Calculated properties

Formula  Theory  Remark  Result
I-42d CdSnP2(110) on F-43m CuBr(110)  HSE06 hybrid DFT  not checked against measurements  valence band offset ΔE$_{v}$ (positive if lower in CuBr) 0.01 eV; conduction band offset ΔE$_{c}$ (positive if lower in CuBr) -0.96 eV
MgO(100) (Fm$\bar{3}$m)/SnO$_{2}$(110) (P4$_{2}$/mnm) stack  r2SCAN+rVV10  -  separation work 1.16 J/m2; shortest film–substrate distance 1.98 angstrom; potential step due to the interface dipole -1.93 eV
CaGe2 on ZnO(0001)  r2SCAN meta-GGA  -  interface energy -2.42 J/m2
AgScO$_{2}$(0001) (R$\bar{3}$m) with a VNi$_{3}$(101) (I4/mmm) overlayer  r2SCAN+rVV10 with HSE06 band edges  this method failed a lab check: a barrier's change between two metals on one substrate  electron Schottky barrier 0.23 eV; hole Schottky barrier 3.29 eV
Pm-3m RuAl(110) on Pnma LaYO3(100)  r2SCAN+rVV10 with HSE06 band edges  this method failed a lab check: a barrier's change between two metals on one substrate  electron Schottky barrier 2.49 eV; hole Schottky barrier 3.87 eV
amorphous SiO$_{2}$/largely crystalline HfO$_{2}$ stack with an Pm–Mg oxide layer, 75% Pm and 25% Mg  r2SCAN meta-GGA  a learned potential made the glass  V$_{t}$ shift -0.619 V; added thickness 2.385 angstrom; energy difference ΔE per cation relative to the parent oxide crystal -0.211 eV
In(001) (I4/mmm)/BaAu$_{2}$O$_{4}$(100) (I4$_{1}$/a) stack  r2SCAN+rVV10  this method failed a lab check: work of separation  separation work 2.83 J/m2
Ti$_{3}$AlC(110) (Pm$\bar{3}$m)/MgB$_{7}$(010) (Imma) stack  r2SCAN+rVV10  -  shortest film–substrate distance 2.12 angstrom; potential step due to the interface dipole -0.39 eV
crystalline Nb$_{3}$MoC$_{4}$/a-HfSiO$_{4}$, interfacial oxygen 2 nm⁻²  r2SCAN meta-GGA  a learned potential made the glass  work function Φ of the detached electrode 5.468 eV; unrelaxed work of separation 1.727 J/m2
Cu(111) on a LiYF$_{4}$(112) substrate  r2SCAN+rVV10 with HSE06 band edges  -  electron Schottky barrier 4.21 eV
ZnGa$_{2}$Te$_{4}$(100) (I$\bar{4}$)/GeTe(100) (Fm$\bar{3}$m) stack  r2SCAN+rVV10  -  separation work 0.30 J/m2; shortest film–substrate distance 2.67 angstrom; potential step due to the interface dipole 0.95 eV
F-43m AlAs(110) on I4/mmm Bi2O2Se(103)  r2SCAN+rVV10 with HSE06 band edges  -  valence band offset ΔE$_{v}$ (positive if lower in Bi$_{2}$O$_{2}$Se) 0.63 eV